DFT results

Compound  Space group  Case  Functional  Remark  Result  experiment
(10-10) beta-TeO3 surface  -  7.2 Å thick film  DFT (PBEsol)  -  surface energy 1.27 J/m^2  -
(010) Pt3Si surface  C2/m, No. 12  3.9 Å thick film  DFT (PBEsol)  -  density of electronic states g(E) within roughly 0.2 eV on either side of the Fermi level 0.726 states/eV per atom  -
La7Ir2Te2  Imm2, No. 44  -  HSE06 hybrid DFT  -  density of electronic states g(E) within roughly 0.4 eV on either side of the Fermi level 0.757 states/eV per atom  -
InGeS3  -  free-standing 2D crystal  HISS  -  valence band maximum below the vacuum level 6.43 eV  -
LiNbO3-type ZnTiO3  R3c, No. 161  Re on the Ti site, 1 in every 8 substituted  HSE06 hybrid DFT  doubtful  calculated largest energy gap near the Fermi level 2.431 eV  undoped ZnTiO3 (R-3): band gap = 3.1 eV
Pb2Cd6S3Se5  Cm, No. 8  -  N12-SX  -  calculated largest energy gap near the Fermi level 0.916 eV; calculated energy separation between the highest filled and lowest empty states 0.916 eV  -
(010) Cd2Hg2ZnS5 surface  Cm, No. 8  6.1 Å thick film  HSE06 hybrid DFT  -  electron affinity χ 3.97 eV  -
Hf5Sn4  P6_3/mcm, No. 193  neutral Sn vacancy (8-fold site), 36-atom supercell  DFT (PBEsol)  -  density of electronic states g(E) within roughly 0.4 eV on either side of the Fermi level 0.556 states/eV per atom  -
Ca2TiIr3  P6_3/mmc, No. 194  neutral Ca-on-Ir antisite defect, 36-atom cell, chemical potentials of the pure elements  r2SCAN meta-GGA  -  formation energy E_f 2.79 eV  -
RhCu8  I4/mmm, No. 139  -  vdW-DF2  -  calculated VBM–CBM gap 0.00 eV  -
(001) YWN2 surface  Pnma, No. 62  10.4 Å thick film  rev-vdW-DF2  doubtful: it includes the strain energy of another functional's geometry  surface energy 2.66 J/m^2  -
Ni6Sn4InBi  Amm2, No. 38  -  TM  -  density of electronic states g(E) within roughly 0.4 eV on either side of the Fermi level 0.519 states/eV per atom  -
CaCuBN  P4/nmm, No. 129  Cd on the Ca site, 1 in every 8 substituted  r2SCAN meta-GGA  -  density of electronic states g(E) within roughly 0.4 eV on either side of the Fermi level 0.254 states/eV per atom  -
Ag2GeS2Se  Cmc21  (100) surface, 17.7 Å film  N12  doubtful: it includes the strain energy of another functional's geometry  surface energy 0.09 J/m^2  -
Sr2Rh3Zn  R-3m  neutral Rh vacancy, 24-atom cell, from the pure elements  r2SCAN meta-GGA  -  formation energy E_f 1.12 eV  -
(010) IrGaAl4 surface  I4_1/amd, No. 141  8.4 Å thick film  HSE06 hybrid DFT  -  work function 4.51 eV  -
MoN  P6_3/mmc, No. 194  neutral Mo vacancy (site 2 of 2), 32-site supercell, μ_N at the N-rich limit  MS2  doubtful: it includes the strain energy of another functional's geometry  formation energy E_f -0.67 eV  -
SiC  Imm2, No. 44  -  r2SCAN meta-GGA  -  density of electronic states g(E) within roughly 0.4 eV on either side of the Fermi level 0.196 states/eV per atom  -
(11-20) MgCdSSe surface  P3m1, No. 156  10.4 Å thick film  r²SCAN+rVV10  -  electron affinity χ 3.77 eV  -
Sn3Pt2S10  P-3m1, No. 164  neutral native Sn interstitial, 45-atom supercell  rev-vdW-DF2  doubtful  net spin magnetic moment per cell 0.003 μ_B  -
ordered Mg0.75Zn0.25O  P-43m, No. 215  neutral O vacancy, 32-atom cell, chemical potentials of the pure elements  PBEsol+D3(BJ)  doubtful: it includes the strain energy of another functional's geometry  formation energy E_f 5.52 eV  -
(100) TiNb2Ge2 surface  P4/mbm, No. 127  10.1 Å thick film  r2SCAN meta-GGA  -  surface energy 2.53 J/m^2  -
ordered Mg0.25Cd0.75Po  I-42m, No. 121  Ag on the Mg site, 1 in every 4 substituted  DFT (PBEsol)  -  calculated energy separation between the highest filled and lowest empty states 0.000 eV  -
α-ThSi2-type LaGe2  -  -  r²SCAN+SOC  -  density of electronic states g(E) within roughly 0.4 eV on either side of the Fermi level 0.428 states/eV per atom  -
Sr2MgAg  Fm-3m, No. 225  -  rMS-RPBEl  -  density of electronic states g(E) within roughly 0.4 eV on either side of the Fermi level 0.825 states/eV per atom  -
D022 MoNi3  -  -  HISS  -  density of electronic states g(E) within roughly 0.2 eV on either side of the Fermi level 0.496 states/eV per atom; ⟨vF⟩ 4.872 10⁵ m/s  -
In3PAs2  P3m1, No. 156  neutral As vacancy (site 1 of 4), 48-atom supercell  r2SCAN meta-GGA  doubtful: the moment doesn't fit the electron count, so bands are partly filled on this k-mesh  net spin magnetic moment per cell 0.556 μ_B; maximum site-projected spin moment 0.039 μ_B  -
Nb12Al5SiC6  P-62m, No. 189  -  r2SCAN meta-GGA  -  ΔHf -0.63 eV per atom  -
(010) Ru2PtCuAl2 surface  Cmmm, No. 65  12.6 Å thick film  r²SCAN+D3(BJ)-ATM+SOC  -  surface energy 2.74 J/m^2  -
KAg3Te2  C2/m  (100) surface, 15.7 Å film  TM  doubtful: it includes the strain energy of another functional's geometry  surface energy 0.49 J/m^2  -
WTi8CrC10  C2/m, No. 12  neutral W-on-Ti antisite defect (site 2 of 4), 40-atom cell, chemical potentials of the pure elements  DFT (PBEsol)  doubtful  formation energy E_f 1.00 eV  -
ZrSnPtSe6  Cm, No. 8  -  HSE06 hybrid DFT  -  calculated VBM–CBM gap 1.31 eV  -